First-principles data

HSEsol predicts that platinum substituting for rhodium in RhV$_7$ [Im$\bar{3}$m] (1 in every 4 substituted) has a density of states within about 0.4 eV of the Fermi level of 0.847 states/eV per atom.